Calculated properties

[r²SCAN molecular dynamics] Cl-passivated Si(111) (one Cl per top-layer Si) after substitution of F for Cl at 7.8 nm⁻², recoil ejection of SiF from the surface, single trajectory, recoil energy 7.584 eV, whole SiF group kicked along the outward surface normal, 3 Si–Si bonds to the surface, group's Si atom 1.61 Å below the topmost atom, 1.15 nm² cell, 0 K: magnetisation integrated within the SiF group's atomic spheres at t = 9.47 fs = 0.00 μ_B, magnetisation integrated within the SiF group's atomic spheres at t = 20.12 fs = 0.00 μ_B, magnetisation integrated within the SiF group's atomic spheres at t = 33.9 fs = 0.20 μ_B, magnetisation integrated within the SiF group's atomic spheres at t = 50.61 fs = 0.08 μ_B, magnetisation integrated within the SiF group's atomic spheres at t = 69.39 fs = 0.10 μ_B, magnetisation integrated within the SiF group's atomic spheres at t = 92.28 fs = 0.17 μ_B